## tetragonal ordered Sr0.5Ca0.5CuO2 (P4/mmm), Vac_Ca^0 defect, relative to the pure elements, supercell of 32 atoms
PBE+D3(BJ) results
remark: doubtful: it includes the strain energy of another functional's geometry
E_f: 7.67 eV

## Mo2S2SeTe (Cm)
PBE+D3(BJ) results
remark: doubtful
CBM effective mass: 0.57 m_e

## rhombohedral Ti-Co compound TiCo (R-3m)
GGA-PBE results
mass density: 6.725 g/cm3
average nearest-neighbor distance ⟨dNN⟩: 2.487 Å
lattice constant a: 4.926 Å
length of lattice vector c: 11.29 Å
mean interatomic distance between titanium and its 12 nearest neighbouring atoms: 2.756 Å
mean interatomic distance between cobalt and its 12 nearest neighbouring atoms: 2.619 Å

## TaNbCN (P63mc), neutral C-on-N antisite, under -0.8% of biaxial strain in the (0001) plane, 32-atom cell, from the pure elements
PET-OMAD-S (machine-learned potential) results
E_f: 1.33 eV

## hexagonal Ni-Cu compound NiCu(11-20) slab (P-6m2), thickness t = 4.9 Å
LDA results
remark: doubtful: it includes the strain energy of another functional's geometry
γ_surf: 2.58 J m-2

## BiSbSe3, two-dimensional crystal
GGA-PBE results
average nearest-neighbor distance ⟨dNN⟩: 2.816 Å
distance between the outermost atomic planes: 6.987 Å
lattice constant a: 4.115 Å
b: 7.176 Å
mean interatomic distance between selenium and its 3 nearest neighbouring atoms: 2.904 Å

## tetragonal AgI (P4/nmm), sheet, 3 layers
HSE06 results
calculated direct band gap: 2.531 eV
experiment: bulk AgI (wurtzite, P63mc): band gap = 2.8 eV (300 K)

## triclinic ordered Al1.5In0.5PO5 (P1)
r²SCAN results
mean interatomic distance between aluminum and its 5 nearest neighbouring atoms: 1.916 Å

## G-phase MnAl12(0 0 1) slab, thickness t = 3.7 Å
r²SCAN results
density of states within about 0.2 eV of the Fermi energy: 0.466 states/eV per atom
spin polarization near EF: -30.94 %
largest single-site spin moment (m_max): 3.285 Bohr magnetons

## monoclinic yttrium gallium scandium nitride (YGaSc3N5) (Cm)
HSEsol results
calculated E_gap: 1.57 eV

## rhombohedral ordered Cd0.5Hg0.5Se0.5Te0.5 (R3m), Br_Se defect, substitution level 1/7
SevenNet-0 (machine-learned potential) results
substitution energy: -0.69 eV

## orthorhombic BN (Fmm2), two-dimensional crystal, 5-layer stack
HSE06@PBE results
electron affinity (EA): 1.02 eV
experiment: BN (cubic, F-43m): electron affinity = -0.3 eV

## monoclinic barium tin sulfide (BaSnS2) (P21/c), (0 1 0) facet, thickness t = 5.9 Å
PET-OMAD-S (machine-learned potential) results
γ_surf: 0.21 J m-2

## InGaN2 (P3m1), (11-20) surface, 5.0 Å film
LDA results
E_vac − E_VBM: 5.56 eV

## tetragonal ordered PbTe0.5S0.5 (P4/mmm)
r²SCAN results
bulk elastic modulus: 50 GPa

## rhombohedral Ga3Al2NP4 (R3m), S_P defect (site 3 of 4), x_S = 25%
r²SCAN results
lattice constant a: 3.744 Å
length of lattice vector c: 46.02 Å
⟨d⟩ from the doped site to its 4 NNs: 2.436 Å
change in average atomic volume: 0.882 %

## Ta2WMoC4 (C2), N substituting for C (next to 2 Mo, 3 Ta and 1 W), 1 in 12
r²SCAN results
substitution energy: -1.90 eV

## Co2NiSi6 (P-3m1)
GGA-PBEsol results
lattice constant a: 3.782 Å
length of lattice vector c: 9.212 Å
mass density: 5.021 g/cm3
average nearest-neighbor distance ⟨dNN⟩: 2.289 Å
minimum interatomic distance: 2.269 Å

## orthorhombic Hf-Ru compound HfRu (Cmmm), H_i^0 defect, -2% biaxial (110) strain, 32-atom supercell, Ru-rich conditions
GGA-PBEsol results
E_f: 0.40 eV

## Sb3GaSe2S2Te2 (Cm)
SevenNet-0 (machine-learned potential) results
remark: doubtful: it includes the strain energy of another functional's geometry
Sb3GaSe4Te2–Sb3GaS4Te2 mixing energy (Cm endmembers as reference): 12.79 meV atom⁻¹

## MgZnPI (P3m1), (11-20) surface, 6.4 Å film
HSE06 results
calculated E_gap: 2.49 eV

## wurtzite ZnS(11-20) slab (P63mc), thickness t = 5.8 Å
GGA-PBE results
calculated E_gap: 2.73 eV
experiment: bulk ZnS (2H, P63mc): band gap = 3.91 eV (2 K, gap at Gamma)

## MoGeSi (I4mm)
vdW-DF-C09 results
density of states within about 0.4 eV of the Fermi energy: 0.174 states/eV per atom

## orthorhombic Ru-Ir-Co compound RuIrCo (Imm2)
GGA-PBE results
formation enthalpy: 0.02 eV atom⁻¹

## hexagonal ordered W0.5Mo0.5Te2 (P-6m2), Vac_W^0 defect, relative to the pure elements, supercell of 24 atoms
LDA results
remark: doubtful: it includes the strain energy of another functional's geometry
E_f: 2.40 eV

## Hg3ZnSe2Te2 (Cm), (010) surface, 10.9 Å film
GGA-PBEsol results
calculated E_gap: 0.55 eV

## trigonal ordered Mg0.25Cd0.25Zn0.5S(11-20) slab (P3m1), thickness t = 7.8 Å
GGA-PBEsol results
electron affinity (EA): 3.76 eV

## trigonal Li-In compound Li5In4 (P-3m1)
LDA results
volume per atom: 18.0 Å³ per atom

## trigonal ordered In0.75Ga0.25Te0.5Se0.5 (P3m1), Ga_i^0 defect, relative to the pure elements, supercell of 32 atoms
r²SCAN+D3(BJ) results
E_f: 1.47 eV

## tetragonal Y-Th compound YTh (P4/mmm)
LDA results
calculated E_gap: 0.00 eV

## indium sulfide (InS), Ge_In defect in a sheet, x_Ge = 5.56%
LDA results
remark: doubtful
electron work function: 4.79 eV

## trigonal vanadium selenide (VSe2) (P-3m1)
LDA results
remark: not the ground state
density of states within about 0.2 eV of the Fermi energy: 0.785 states/eV per atom
avg. Fermi velocity vF: 3.122 10⁵ m/s
largest single-site spin moment (m_max): 0.002 Bohr magnetons